Simulation summary

Within rev-vdW-DF2, Al(CH3)3 adsorbed on Al-terminated Al3Ta(110) precovered with 17.9 Ta per nm² (1.4 nm² cell) (remark: an adsorbed state may be short-lived; it may split as it lands) is found to have a shortest Al–Ta bond length between adsorbate and surface of 2.74 Å, a shortest C–Ta bond length between adsorbate and surface of 2.48 Å, a shortest H–Ta bond length between adsorbate and surface of 2.14 Å, a maximum Al–C bond distance in the adsorbate of 2.24 Å and an intra-adsorbate C–H bond length of 1.14 Å.